DFT results

r²SCAN+rVV10 gives the band of the bend of NH bonded to two Si (mixed with the torsion of NH2 bonded to Si; the lower in wavenumber of 2 such; one mode per cell) at the reacting site before the step N-H* + N-HfCl3* → (N)2HfCl2* + HCl (earlier: HfCl4 binds at N-H and loses Cl as HCl) on β-Si3N4(0001) surface terminated with 6.0 NH2 and 6.0 NH per nm² (cell area 1.5 nm²) a contribution of the assigned motion to the band of 54 %.
r²SCAN+rVV10 gives the band of the bend of OH bonded to Si (mixed with the Si-O stretch of OH bonded to Si; motion of the slab's own bonds; the 3rd highest in wavenumber of 3 such; one mode per cell) at the reacting site after the step O-H* + HfCp(NMe2)3 → O-Hf(C5H5)(NMe2)2* + HNMe2 on α-cristobalite SiO2(101) with 4.9 single silanols per nm² (1.6 nm² cell) (remark: the product may have lower forms) a contribution of the assigned motion to the band of 53 %.
r²SCAN+rVV10 predicts that the band of the skeletal bend at CH bonded to two C (mixed with the C-C stretch of CH bonded to two C; 2 modes per cell) at the reacting site after the step Si-H* + SiPh(OMe)3 → Si-SiPh(OMe)2* + MeOH on dimerized Si(100) slab (2×1 reconstruction, one terminal H per dimer atom) (cell area 1.2 nm²) (remark: the product may have lower forms) has a contribution of the assigned motion to the band of 44 %.
r²SCAN+rVV10 predicts that the band of the bend of OH bonded to two Zn (the lower in wavenumber of 2 such; one mode per cell) at the reacting site after the step O-H* + O-AlMe2* → (O)2AlMe* + CH4 (earlier: AlMe3 monomer binds at O-H and loses Me as CH4) on amorphous InGaZnO4 with 6.9 OH per nm² (1.2 nm² cell) (remark: one small patch, and a learned potential made the glass; noisy force constants; the product may have lower forms) has a contribution of the assigned motion to the band of 69 %.
r²SCAN+rVV10 predicts that the band of the rock of CH2 bonded to C and Ru (mixed with the bend of OH bonded to two Al; twist of CH2 bonded to C and Ru; the 3rd highest in wavenumber of 3 such; one mode per cell) at the reacting site after the step Ru(dmbd)(CO)3 → Ru(dmbd)(CO)2* + CO (dmbd = 2,3-dimethylbutadiene) on hydroxylated α-Al2O3(0001) with a bridging OH density of 15.3 nm⁻² (cell area 1.4 nm²) (remark: the product may have lower forms) has a contribution of the assigned motion to the band of 29 %.
r²SCAN+rVV10 gives the band of the torsion of CH3 bonded to N (mixed with the skeletal bend at Si bonded to two C, N and O; rock of CH3 bonded to Si; the highest in wavenumber of 3 such; one mode per cell) at the reacting site after the step SiMe2(NMe2)2 → SiMe2(NMe2)* + NMe2* on clean (-111) surface of HfO2 in the monoclinic phase (cell area 1.3 nm²) (remark: the product may have lower forms) a contribution of the assigned motion to the band of 25 %.
r²SCAN+rVV10 gives the band of the skeletal bend at B bonded to two F and Ru (mixed with the Ru-F stretch of F bonded to B and Ru; the higher in wavenumber of 2 such; one mode per cell) at the reacting site before the step F* + BF2* → BF3 (earlier: BF3 dissociates at its bond to F) on bare ruthenium (0001) substrate (cell area 1.0 nm²) a contribution of the assigned motion to the band of 43 %.
r²SCAN+rVV10 predicts that the band of the wag of H bonded to Mo and Si (one mode per cell) at the reacting site after the step SiH3* → SiH2* + H* (earlier: SiH4 dissociates at its bond to H) on bare molybdenum (110) substrate (cell area 1.1 nm²) (remark: the product may have lower forms) has a contribution of the assigned motion to the band of 75 %.